Computed values

| Compound | Space group | Case | Method | Remark | Result |
|---|---|---|---|---|---|
| CuAl2 | I4/mcm | Co migration by the vacancy mechanism, starting from Co on Al's site and a vacancy of Al, whose lowest pair has Co moved to Cu's site | r2SCAN | not checked against measurements; activation energies built on it missed their lab check | migration barrier (in all three dimensions) 1.04 eV; top of the highest hop in which the guest moves (above the lowest guest-vacancy pair) 1.04 eV |
| amorphous In-Ga oxide (In:Ga = 2:1) | - | O atom (neighbours Ga at 1.91 Å (which has 4 O), In at 2.12 Å (5 O), In at 2.21 Å (5 O), In at 2.31 Å (6 O); 2.32 Å from the defect) at an O vacancy (charge 0; the missing O was bonded to 4 In; nearest metals In at 1.7 Å, In at 1.9 Å, In at 2.3 Å, In at 2.4 Å and Ga at 3.5 Å) | r2SCAN with half a core hole | such values missed their lab check; a learned potential made the glass; it may ionize in a larger cell | shift of the onset of the O K-edge absorption (relative to the same atom without the defect) -0.89 eV; shift of the centroid of the O K-edge absorption (relative to the same atom without the defect) -0.30 eV |
| bare amorphous Al2O3 substrate | - | F atom (in F5W; bonded to W; one of 3 alike) of reacted WF6 (split into F5W (on Al and O) and F (on Al)), surface coverage 0.90 nm⁻² | HSE06 ΔSCF on r2SCAN+rVV10 geometries | its lab check passed, but had no case like this; one small patch, and a learned potential made the glass; other products may be lower; less sure, as electrons probably drifted into a level that the hole pulls down | core-level F 1s binding energy (from the vacuum level of the adsorbate-free surface, calibrated to one measured line) 692.05 eV |
| gaseous GaMe3(PH3) | - | name: trimethyl(phosphine)gallium | G0W0@ωB97X-D3(BJ)//ωB97X-D3(BJ) | not checked against measurements | binding energy of occupied level 8 (counted from the highest, with levels of like energy grouped) 21.5 eV; binding energy of occupied level 9 (counted from the highest, with levels of like energy grouped) 22.0 eV; binding energy of occupied level 10 (counted from the highest, with levels of like energy grouped) 24.4 eV |
| otherwise unpassivated InN(10-10) surface | - | reaction NH3(g) + C2H5* → NH2* + C2H6(g) (exchange with a surface group; the molecule's H atom bonds to the surface group's C atom, and the rest of the molecule stays on the surface) at a surface In atom, with an H-terminated N neighbour, 1.61 nm² supercell | transition-state theory on RPBE//r2SCAN+rVV10 | not checked against measurements; the barrier may be largely the molecule's release from another site | log10 of the rate of crossing the barrier in s⁻¹ (from the gas at 1 Torr, per free site, 400 °C) -2.2; log10 of the rate of crossing the barrier in s⁻¹ (from the gas at 1 Torr, per free site, 550 °C) -1.4; log10 of the rate of crossing the barrier in s⁻¹ (from the gas at 1 Torr, per free site, 700 °C) -0.8; log10 of the rate constant of crossing the barrier in s⁻¹ (from the adsorbed state, 400 °C) 2.4; log10 of the rate constant of crossing the barrier in s⁻¹ (from the adsorbed state, 550 °C) 4.3; log10 of the rate constant of crossing the barrier in s⁻¹ (from the adsorbed state, 700 °C) 5.7 |
| an As vacancy near the interface of Al2O3 on In0.5Ga0.5As(110) | - | 3.1 Å into the In0.5Ga0.5As from interface 1, the upper (110) face of In0.5Ga0.5As against Al2O3, at a site bonded to 2 Ga + 2 In, Fermi level at the VBM of In0.5Ga0.5As, against grey As | HISS | one site in one model; includes a wider rearrangement of the stack; not checked against measurements | formation energy (charge 0) 2.36 eV |
| gaseous Hf(SiH3)(OMe)3 | - | name: trimethoxo(silyl)hafnium | binary-encounter-Bethe (BEB) theory on G0W0 levels//ωB97X-D3(BJ) | not checked against measurements | peak total electron-impact ionization cross section 24.1 Å²; electron energy at the peak of the ionization cross section 74 eV |
| cubic Y2O3 | - | Sn substitutional on Y, charge -2, spin 1/2, on the Y site with 6 O at a mean 2.28 Å, about C3 symmetry, nucleus: O with 3 Y at 2.18 to 2.29 Å and 1 Sn at 2.39 Å, 2.39 Å from the atom with the most spin, mean of 3 alike | r2SCAN on HSE06 geometries | this charge is never the stable one | quadrupole coupling eQVzz/h of ¹⁷O -1.76 MHz; net spin on the atom (in its Voronoi cell) 0.031 electrons |
| indium zinc oxide (amorphous, 5 In per 1 Zn) | - | O atom (bonded to 4 In at 2.06 to 2.63 Å), quenched, defect-free, sample ID 3 | LAK on r2SCAN geometries | such values missed their lab check; a learned potential made the glass | quadrupole coupling C_Q of ¹⁷O 1.52 MHz |
| normal Si-O bond close to the Si(001)/SiO2 interface | - | 0.7 Å into the amorphous SiO2 from interface 1, total charge 0, reaction: among the atoms of Si-O + HF, a step that breaks F-H and forms Si-F and O-H | RPBE + transition-state theory with a kT/h prefactor | one path at one site in one model; a more direct path may be much lower; the reactants have a lower arrangement; not checked against measurements | log10 of the zero-point-corrected forward rate per second (at 125 °C) 3.4; log10 of the zero-point-corrected forward rate per second (at 400 °C) 7.5 |
| Al(CH3CH(CH2)CH3)2(Me-amd) adsorbed on Al-terminated RuAl(100) | - | Me-amd: N,N'-dimethylacetamidinate | detailed balance with unit sticking on optB88-vdW//rev-vdW-DF2 | the same calculation in rev-vdW-DF2 missed its lab check on binding energies | log10 of the desorption rate constant in s⁻¹ (200 °C) 0.4 |
| SiGe (F-43m) with O on 1.56% of the Si sites (3.7×10²⁰ cm⁻³) | - | ordered alloy, periodic array of neutral dopants, at the undoped r2SCAN lattice, site symmetry 3m, no spin-orbit coupling | LAK on r2SCAN geometries | not checked against measurements; another form is close in energy, and other methods may prefer it | shift of the valence band edge on doping (aligned at the host's cores) -0.046 eV; spectral weight kept by the valence band edge 91 %; share of the valence band edge on O 0.7 %; shift of the conduction band edge on doping (aligned at the host's cores) 0.049 eV; spectral weight kept by the conduction band edge 91 %; share of the conduction band edge on O 0.6 % |